formula  theory  remark  result
a single N adatom on bare TiN(111), ending in Ti  rev-vdW-DF2  -  distance to the nearest Ti atom (at its lowest site) 1.93 Å; height above the clean surface's outermost atom (at its lowest site) 1.13 Å; Bader charge (at its lowest site) -1.44 e; magnitude of its Hirshfeld spin moment (at its lowest site) 0.00 μB
a single Pt adatom on Ti(0001)  GGA-PBEsol  the program warned about an electronic state  distance to the nearest Ti atom (at the easiest hop's saddle) 2.43 Å; height above the clean surface's outermost atom (at the easiest hop's saddle) 1.76 Å; magnitude of its Hirshfeld spin moment (at the easiest hop's saddle) 0.01 μB